Simulation summary

H-passivated diamond(110), neutral Si atom on C's site, 1.07 nm² surface cell by r²SCAN+rVV10 (remark: this method missed its lab check) => E_seg from atomic layer 5 to the outermost atomic layer (negative if favourable) -2.03 eV, ΔE_seg, 5th → 2nd atomic layer (< 0 if favourable) -0.81 eV, seg. energy (5th → 3rd atomic plane, negative if the 3rd is preferred) -0.19 eV, segregation energy from layer 5 to layer 4, negative if favorable -0.04 eV